DFT results

crystal; symmetry; functional; result
Ca2AuAs; Fm-3m; DFT (r2SCAN); enthalpy of formation -1.10 eV atom⁻¹
YScAl2C2O2; R-3m; DFT (r2SCAN); atomic volume 12.4 Å3/atom